We ran r²SCAN+rVV10//rev-vdW-DF2 on Al(EtCp) adsorbed on Al/Ru-terminated RuAl(110) (remark: the same calculation in rev-vdW-DF2 missed its lab check; the slab's lower magnetic state isn't used) and found that its adsorbate binding energy (negative = attractive) is -3.75 eV and its formation energy w.r.t. Al(s) + CH4(g) + H2(g) is 5.29 eV.
We ran RPBE-D3//r²SCAN+rVV10 on CO adsorbed on the clean m-WO3(001) surface (molecular adsorption, coverage 0.92 nm⁻²) and found that its electronic adsorption energy ΔE_ads, exothermic negative is -0.40 eV.
When CH3 adsorbed on Ru(0001) precovered with 1.9 (Cp) per nm² (1.59 nm² cell) is calculated with r²SCAN+rVV10//rev-vdW-DF2 (remark: the same calculation in rev-vdW-DF2 missed its lab check on clean surfaces), the adsorbate binding energy (negative = attractive) is -2.29 eV.
We ran RPBE-D3//r²SCAN+rVV10 on SiH3(NiPr2) adsorbed on germanium (100)-(2×1) with one OH and one H on every dimer, the OH groups lined up on the same side of the row (molecular adsorption, coverage 0.78 nm⁻²) (remark: not checked against measurements; at best metastable, as a reacted form is lower in r2SCAN+rVV10) and found that its electronic adsorption energy ΔE_ads, exothermic negative is -0.66 eV.
We ran rev-vdW-DF2//r²SCAN+rVV10 on Zr(NMe2)4 adsorbed on GaN(0001), with NH2 on three in four of the top Ga atoms and NH3 on the rest (molecular adsorption, coverage 0.95 nm⁻²) (remark: not checked against measurements; the slab has an unscreened polarization field) and found that its electronic adsorption energy ΔE_ads, exothermic negative is -0.64 eV.
We ran RPBE//rev-vdW-DF2 on atomic Cl adsorbed on Si-terminated Mo3Si(110) precovered with 3.0 CO per nm² (1.35 nm² cell) (remark: the same calculation in rev-vdW-DF2 missed its lab check on clean surfaces) and found that its adsorbate binding energy (negative = attractive) is -2.88 eV and its adsorption energy penalty vs. the clean surface (positive = weaker binding) is 0.00 eV.
We ran RPBE//rev-vdW-DF2 on Rh(acac)(cod) adsorbed on Rh(211) precovered with 1.1 acac per nm² (1.78 nm² cell, acac: acetylacetonate, cod: 1,5-cyclooctadiene) (remark: the same calculation in rev-vdW-DF2 missed its lab check on clean surfaces) and found that its adsorbate binding energy (negative = attractive) is 0.33 eV and its adsorption energy penalty vs. the clean surface (positive = weaker binding) is 0.49 eV.
When SiHCl3 adsorbed on Ru/Si-terminated CsCl-type RuSi(110) precovered with 6.2 CO per nm² (A = 0.97 nm²) is calculated with r²SCAN+rVV10//rev-vdW-DF2 (remark: the same calculation in rev-vdW-DF2 missed its lab check on clean surfaces), the adsorbate binding energy (negative = attractive) is -0.65 eV.